Calculated properties

Mg6AuPd (P4/mmm)
functional: EAM (force field)
bulk modulus: 56 GPa

In3TeSeS (Cm), (100) in-plane biaxial strain of -1%
functional: PBE+D3(BJ)
electron effective mass: 0.10 m_e

Pb3LaTa3O12 (R3m)
functional: SevenNet-0 (machine-learned potential)
formation energy: -2.45 eV/atom

chalcopyrite MgSiN$_2$
functional: GGA-PBE
lattice constant a: 4.623 Å
lattice constant c: 8.078 Å
density: 3.093 g/cm³
mean distance to the nearest neighbour: 1.849 Å
shortest distance from N to its first shell of neighbours: 1.763 Å
longest distance from N to its first shell of neighbours: 1.763 Å
experimental value: MgSiN2 (Pna21): density = 3.12 g/cm³ (X-ray density, X-ray powder diffraction)